HSE run on Be2 Cu1 Ga1 S4 [I-4, no. 82] finished: E_form = -0.95 eV atom⁻¹